Co3Ni2Cu3 in R3m | PBEsol | formation energy 0.06 eV per atom
sodium osmium ruthenium fluoride Na2OsRuF12 in C2, #5 | BLYP (remark: doubtful: it includes the strain energy of another functional's geometry) | formation energy -2.27 eV per atom
gallium aluminum arsenide Ga3AlAs4 in Amm2, #38 | PBEsol | formation energy -0.34 eV per atom
La6PS5 in C2/m, #12 | N12 (remark: doubtful: it includes the strain energy of another functional's geometry) | formation energy -2.02 eV per atom
Sc4AsS3 in I4/mmm, #139 | r2SCAN | formation energy -2.03 eV per atom
Ti5Ni3 intermetallic in Im-3m, #229 | LDA | formation energy -0.26 eV per atom
PtPd3Bi8 intermetallic in R-3, #148 | optB88-vdW (remark: doubtful: it includes the strain energy of another functional's geometry) | formation energy -0.08 eV per atom
Ta3Nb5N6 in Amm2 | PBEsol | formation energy -1.15 eV per atom
TaW2Co12 intermetallic in I4/m, #87 | PET-OMat-S (machine-learned potential) | formation energy -0.01 eV per atom
YTi2S4I in P4/mmm | LDA (remark: doubtful: it includes the strain energy of another functional's geometry) | formation energy -1.50 eV per atom
Zn4Mg2SeS4Te in Cm, #8 | OFR2 (remark: doubtful: it includes the strain energy of another functional's geometry) | formation energy -0.96 eV per atom
Ag2InGa2Sn3 in C222 | r2SCAN+SOC | formation energy 0.18 eV per atom
TaCoTe2 in P21/c, sheet, 1 layer | r2SCAN+D3(BJ) | formation energy -0.21 eV per atom
Ag2Se in Pnma | r2SCAN | formation energy -0.12 eV per atom [experiment: Ag2Se (P212121): formation enthalpy = -37.67 kJ/mol]
Ir2RhAl8 intermetallic in Immm, #71 | PET-OMat-S (machine-learned potential) | formation energy -0.66 eV per atom
La2PdCu intermetallic in Amm2, #38 | PET-OMat-S (machine-learned potential) | formation energy -0.50 eV per atom